{"formula": "tetragonal Al8Ge", "sg": "No. 139", "xc": "DFT-r2SCAN", "relative area of the {001} form in the equilibrium morphology [%]": 1.9}
{"formula": "6H hexagonal perovskite Ba3SrTa2O9", "xc": "DFT-r2SCAN", "calculated energy band gap [eV]": 4.7}
{"formula": "orthorhombic Ca3Mo2O7", "sg": "No. 36", "case": "neutral oxygen vacancy, μ_O at the O-rich limit", "xc": "DFT-r2SCAN", "defect formation energy [eV]": 5.4}
{"formula": "tetragonal Ti2NbSi", "sg": "No. 86", "xc": "DFT-r2SCAN", "bulk elastic modulus [GPa]": 156}